Simulation summary

Mn$_{4}$BSb$_{2}$ (space group I4/mcm) by r2SCAN → bulk elastic modulus 54 GPa